Calculations on the reaction [C6H6O3P]* + HfCl4 → Cl* + [C6H6O3P]HfCl3* at a full inhibitor layer of phenylphosphonic acid (bound by PhPO3H2 + OH* → PC6H5O3* + H* + H2O; 3.3 per nm²) on amorphous HfO2 with 6.7 OH/nm² (surface cell area 1.19 nm², p = 10 Pa) with transition-state theory on optB88-vdW//r2SCAN+rVV10 (remark: not checked against measurements; from a constrained structure, not a true saddle; in the adsorbed product the ligand only bridges to the surface; one patch of a glass that a learned potential made; the product can fall back, so it assumes a further step that takes 1 s; the top may be a constrained point on the way into the layer; the top of the way in, as none of the reaction's own was located; with estimated vibrations) yield a log10 of the net turnover frequency in s⁻¹ at 150 °C, neglecting competing reactions of 2.2, a log10 of the net turnover frequency in s⁻¹ at 250 °C, neglecting competing reactions of -1.0 and a log10 of the net turnover frequency in s⁻¹ at 350 °C, neglecting competing reactions of -3.2.
With transition-state theory on rev-vdW-DF2//r2SCAN+rVV10, we obtain for the reaction O-H* + Ta(NtBu)(NMe2)3 → O-Ta(NtBu)(NMe2)2* + HNMe2 (Ta(NtBu)(NMe2)3 = (tert-butylimido)tris(dimethylamido)tantalum) at a full inhibitor layer of (dimethylamino)trimethylsilane (bound by SiMe3(NMe2) + H* → SiC3H9* + C2H7N; 2.8 per nm²) on amorphous SiO2 with 4.1 OH per nm² (1.45 nm² cell, gas at 10 Pa) (remark: not checked against measurements; from a constrained structure, not a true saddle; one patch of a glass that a learned potential made; the slab has a lower form; with estimated vibrations) a log10 of the net turnover frequency in s⁻¹ at 150 °C, neglecting competing reactions of -24.7, a log10 of the net turnover frequency in s⁻¹ at 250 °C, neglecting competing reactions of -20.8 and a log10 of the net turnover frequency in s⁻¹ at 350 °C, neglecting competing reactions of -18.1.
Calculations on the reaction Hf(NMe2)4 → C8H23HfN4* + H* (by C-H scission; Hf(NMe2)4 = tetrakis(dimethylamido)hafnium) at a full inhibitor layer of (dimethylamino)trimethylsilane (bound by SiMe3(NMe2) → SiC5H14N* + ½ H2; 2.2 per nm²), less one molecule per cell, on clean ruthenium (10-10) surface (surface cell area 0.92 nm², p = 10 Pa) with transition-state theory on r2SCAN+rVV10 (remark: not checked against measurements; assumes that the H is carried off; crowded by its periodic images; its electronic state is in doubt; r2SCAN+rVV10's magnetism here may be an artefact; with estimated vibrations) yield a log10 of the net turnover frequency in s⁻¹ at 150 °C, neglecting competing reactions of 4.0, a log10 of the net turnover frequency in s⁻¹ at 250 °C, neglecting competing reactions of 2.4 and a log10 of the net turnover frequency in s⁻¹ at 350 °C, neglecting competing reactions of 1.0.
With transition-state theory on r2SCAN+rVV10, we obtain for the reaction C8H18O3P* → C8H17* + HO3P* at a full inhibitor layer of octylphosphonic acid (bound by OctPO3H2 → PC8H18O3* + ½ H2; 5.4 per nm²) on bare Cu(111) (1.48 nm² cell) (remark: this method missed its lab check on layers' densities and losses; a higher saddle may lie on the way; a surface atom is also pulled from its site; an unconfirmed saddle; faster ways of decomposing weren't searched; other bonds change too; the product can fall back, so it assumes a further step that takes 1 s; the products may lie far above their lowest places; with estimated vibrations) a log10 of the net turnover frequency in s⁻¹ at 150 °C, neglecting competing reactions of -30.3, a log10 of the net turnover frequency in s⁻¹ at 250 °C, neglecting competing reactions of -24.5, a log10 of the net turnover frequency in s⁻¹ at 350 °C, neglecting competing reactions of -20.6 and a log10 of the net turnover frequency in s⁻¹ at 450 °C, neglecting competing reactions of -17.8.